First-principles data

TiV2CN2 in No. 164
functional: PBEsol
remark: doubtful
resistivity from phonons at 300 K (in the basal plane): 58.15 μΩ cm
resistivity from phonons at 300 K (along c): 53.98 μΩ cm
electron-phonon coupling constant λ: 1.556
electrons' mean free path at 300 K: 1.263 nm